crystal, system, theory, remark, thermodynamic energy threshold E_thr at 0 K [eV]
gas-phase dissociative ionization e⁻ + 1-C4F8 → CF2CFCF2CF2⁺ + F + 2 e⁻, parent molecule: octafluoro-1-butene, ωB97M-V//ωB97X-D3(BJ), -, 13.97
gas-phase dissociative ionization e⁻ + MoCp(CO)3 → Mo(CO)3 + Cp⁺ + 2 e⁻, -, PBE0-D3(BJ)//ωB97X-D3(BJ), not checked against measurements, 12.07
gas-phase DEA channel InBr₃(CO) + e⁻ → InBr₃⁻ + CO, -, PBE0-D3(BJ)//ωB97X-D3(BJ), not checked against measurements, -2.14
gas-phase DEA reaction RuHF₂ + e⁻ → RuF₂⁻ + H, -, r²SCAN-D4//ωB97X-D3(BJ), not checked against measurements, 0.60
TiCl₃⁺ + OH + 2e⁻ channel in electron ionization of gas-phase TiCl₃(OH), -, ωB97M-V//ωB97X-D3(BJ), not checked against measurements, 13.36
gas-phase ion-pair dissociation e⁻ + S₂F₂ → SSF⁺ + F⁻ + e⁻, parent molecule: disulfur difluoride, B2GP-PLYP-D3(BJ)//ωB97X-D3(BJ), not checked against measurements, 8.90
the gas-phase dissociative electron attachment e⁻ + AgCl(NH3) → Ag(NH3) + Cl⁻, -, CCSD(T)//ωB97X-D3(BJ), not checked against measurements, 0.68
appearance of F⁺ from gaseous GeOF under electron impact (co-products: GeO + 2 e⁻), -, B2GP-PLYP-D3(BJ)//ωB97X-D3(BJ), not checked against measurements, 19.66
gas-phase ion-pair formation e⁻ + CF3CF=CHF → CHF=CF⁻ + CF3⁺ + e⁻, "parent molecule: (Z)-1,2,3,3,3-pentafluoropropene", ωB97M-V//ωB97X-D3(BJ), not checked against measurements, 11.61
reaction MoBr₃(g) + e⁻ → MoBr₂(g) + Br⁻(g), -, r²SCAN-D4//ωB97X-D3(BJ), not checked against measurements, 0.10
gas-phase dissociative electron attachment e⁻ + TaCl(NMe2) → Ta(NMe2) + Cl⁻, -, PBE0-D3(BJ)//ωB97X-D3(BJ), not checked against measurements; a ground state's spin is unsure, 1.54
the gas-phase ion-pair formation e⁻ + SF2Cl → SF2⁺ + Cl⁻ + e⁻, -, B2GP-PLYP-D3(BJ)//ωB97X-D3(BJ), not checked against measurements, 7.48
appearance of Cl⁺ from gaseous MgCl(SH) under electron impact (co-products: Mg(SH) + 2 e⁻), -, ωB97M-V//ωB97X-D3(BJ), not checked against measurements, 17.82
gas-phase dissociative electron attachment e⁻ + Al(OMe)3 → Al(OMe)2 + OCH3⁻, -, B2GP-PLYP-D3(BJ)//ωB97X-D3(BJ), not checked against measurements, 3.39
the gas-phase dissociative ionization e⁻ + CF3OCF=CF2 → CF2OCFCF2⁺ + F + 2 e⁻, parent molecule: perfluoro(methyl vinyl ether), B2GP-PLYP-D3(BJ)//ωB97X-D3(BJ), this method's mean absolute error is over its lab check's limit, 13.35
gas-phase dissociative ionization e⁻ + Mo(iPrCp)H2 → Mo(iPrCp)H + H⁺ + 2 e⁻, -, PBE0-D3(BJ)//ωB97X-D3(BJ), not checked against measurements; a ground state's spin is unsure, 16.37